First-principles data

Compound & Symmetry & Method & Result \\
\hline
ErPdZn & No. 189 & r²SCAN & DOS at the Fermi level 0.67 per eV per atom \\
Zr$_{2}$Nb$_{2}$Pd & No. 139 & r²SCAN & real part of the dielectric constant at a wavelength of 633 nm -7.4; dielectric loss factor ε″ at 633 nm wavelength 28 \\
Na$_{2}$PmHoSe$_{4}$ & No. 10 & r²SCAN+rVV10 & E(VB) − E(VB−1) 0.00 eV \\
LaBi$_{5}$O$_{9}$ & No. 8 & r²SCAN shifted to the HSE06 gap & computed optical absorption onset relative to E$_{g}$ 0.49 eV; direct absorption onset at α = 10 μm⁻¹ 3.64 eV; 589 nm absorption coefficient due to k-conserving transitions 0.00 per μm; ideal PCE at 0.5 μm absorber thickness (direct transitions only) 9.6 % \\